Relaxed structures from a DFT study of a free-standing (110) film of 4 cation layers cut from α-PbO2-type (Pbcn) TiO2; indexed on a 4.5 × 5.5 × 4.9 Å cell, with 2 H2O taken up on each face per 35 Å² cell

They can include metastable forms, forms that only their symmetry keeps from distorting, and reference structures, such as a clean host or a free molecule. Many lattices were held, and may come from another functional. Learned potentials proposed many of the starting structures, and made any amorphous part.

A film (8 H, 36 O and 16 Ti atoms), relaxed in r2SCAN+rVV10:
60
Lattice="4.885 0 0 0 7.1264 0 0 0 29" pbc="T T F"
H 1.91 0.76 6.997
O 2.771 1.218 7.039
H 0.522 4.323 6.997
O 4.547 4.781 7.038
H 2.263 2.789 7.443
H 0.17 6.352 7.443
O 0.373 0.028 7.993
O 2.059 3.592 7.993
Ti 3.668 0.96 8.624
Ti 3.649 4.523 8.624
O 4.502 2.602 8.812
O 2.816 6.165 8.812
O 2.02 1.355 9.646
O 0.412 4.918 9.646
Ti 1.212 3.015 9.868
Ti 1.221 6.578 9.869
O 4.481 0.351 10.462
O 2.837 3.914 10.462
O 0.386 2.904 11.534
O 2.047 6.467 11.534
Ti 3.663 0.251 12.133
Ti 3.655 3.814 12.133
O 2.832 1.908 12.359
O 4.486 5.471 12.359
O 0.392 0.663 13.141
O 2.041 4.226 13.141
Ti 1.218 2.323 13.366
Ti 1.215 5.886 13.366
O 4.485 3.228 13.964
O 2.833 6.791 13.964
O 2.042 2.222 15.035
O 0.39 5.785 15.035
Ti 3.661 3.126 15.634
Ti 3.657 6.69 15.634
O 4.484 1.224 15.859
O 2.834 4.787 15.858
O 0.389 3.541 16.641
O 2.043 7.105 16.641
Ti 1.212 1.636 16.867
Ti 1.22 5.199 16.866
O 2.828 2.545 17.466
O 4.49 6.109 17.465
O 0.395 1.535 18.538
O 2.038 5.098 18.538
Ti 3.654 2.434 19.131
Ti 3.663 5.998 19.131
O 2.855 0.531 19.354
O 4.463 4.094 19.354
O 2.059 2.848 20.188
O 0.373 6.411 20.188
Ti 1.207 0.926 20.376
Ti 1.225 4.489 20.375
O 4.502 1.858 21.007
O 2.815 5.421 21.007
H 4.705 2.661 21.556
H 2.612 6.223 21.556
O 2.104 0.669 21.962
H 2.965 1.126 22.003
O 0.329 4.232 21.962
H 4.353 4.689 22.003

A film (8 H, 36 O and 16 Ti atoms), relaxed in r2SCAN+rVV10:
60
Lattice="4.885 0 0 0 7.1264 0 0 0 29" pbc="T T F"
H 1.916 0.725 7.008
H 0.522 4.288 7.009
O 2.775 1.184 7.052
O 4.547 4.746 7.053
H 2.265 2.754 7.458
H 0.171 6.317 7.457
O 2.062 3.556 8.008
O 0.376 7.119 8.006
Ti 3.672 0.926 8.639
Ti 3.651 4.488 8.64
O 4.505 2.567 8.826
O 2.818 6.13 8.825
O 2.023 1.321 9.659
O 0.415 4.884 9.659
Ti 1.217 2.981 9.883
Ti 1.221 6.544 9.879
O 4.483 0.319 10.474
O 2.84 3.881 10.477
O 0.389 2.873 11.549
O 2.049 6.436 11.547
Ti 3.665 0.226 12.15
Ti 3.66 3.781 12.151
O 2.833 1.879 12.373
O 4.49 5.44 12.371
O 0.394 0.635 13.152
O 2.043 4.198 13.153
Ti 1.213 2.299 13.384
Ti 1.227 5.861 13.36
O 4.487 3.199 13.981
O 2.837 6.765 13.971
O 2.049 2.2 15.048
O 0.398 5.76 15.045
Ti 3.661 3.091 15.668
Ti 3.664 6.694 15.651
O 4.498 1.205 15.867
O 2.84 4.763 15.871
O 2.054 7.084 16.644
O 0.402 3.527 16.652
Ti 1.21 5.19 16.805
Ti 1.255 1.635 16.897
O 2.841 2.515 17.481
O 4.494 6.102 17.468
O 0.398 1.521 18.543
O 2.028 5.08 18.54
Ti 3.676 6.041 19.142
Ti 3.682 2.374 19.229
O 2.826 0.512 19.351
O 4.45 4.096 19.362
O 2.034 2.861 20.203
Ti 1.247 4.525 20.191
O 0.343 6.388 20.219
Ti 1.117 0.995 20.438
O 4.49 1.856 20.946
O 2.764 5.417 21.036
H 2.551 6.245 21.548
H 4.815 3.261 21.891
H 4.221 4.698 21.867
O 2.096 0.687 21.98
H 2.976 1.108 21.982
O 0.188 4.215 21.992

A film (8 H, 36 O and 16 Ti atoms), relaxed in r2SCAN+rVV10:
60
Lattice="4.885 0 0 0 7.1264 0 0 0 28.9" pbc="T T F"
H 1.907 0.756 6.983
O 2.787 1.178 6.988
O 4.692 4.771 6.975
H 0.66 4.29 7.102
H 0.063 5.725 7.072
H 2.331 2.747 7.419
O 2.117 3.574 7.933
O 0.392 0.007 8.02
Ti 3.764 0.871 8.53
O 4.54 2.601 8.748
Ti 3.634 4.465 8.78
O 2.849 6.129 8.763
O 2.056 1.351 9.616
O 0.433 4.893 9.604
Ti 1.197 6.617 9.73
Ti 1.208 2.95 9.825
O 4.484 0.341 10.423
O 2.855 3.908 10.429
O 0.388 2.885 11.498
O 2.041 6.471 11.484
Ti 3.629 0.233 12.073
Ti 3.677 3.793 12.169
O 2.826 1.903 12.32
O 4.482 5.459 12.311
O 0.383 0.656 13.096
O 2.041 4.223 13.093
Ti 1.211 2.297 13.319
Ti 1.232 5.898 13.269
O 4.483 3.223 13.922
O 2.835 6.787 13.91
O 2.051 2.219 14.989
O 0.402 5.783 14.977
Ti 3.653 3.107 15.63
Ti 3.675 6.709 15.58
O 4.502 1.224 15.803
O 2.845 4.783 15.806
O 0.404 3.547 16.588
O 2.06 7.103 16.58
Ti 1.208 5.213 16.73
Ti 1.256 1.646 16.827
O 2.845 2.535 17.415
O 4.497 6.121 17.401
O 0.401 1.539 18.477
O 2.03 5.098 18.471
Ti 3.677 6.057 19.074
Ti 3.688 2.389 19.169
O 2.829 0.529 19.283
O 4.452 4.114 19.295
O 2.037 2.878 20.137
Ti 1.252 4.542 20.119
O 0.345 6.406 20.151
Ti 1.121 1.009 20.369
O 4.493 1.873 20.879
O 2.767 5.433 20.967
H 2.554 6.26 21.48
H 4.823 3.282 21.828
H 4.226 4.717 21.798
O 2.099 0.703 21.911
H 2.978 1.125 21.916
O 0.194 4.236 21.925
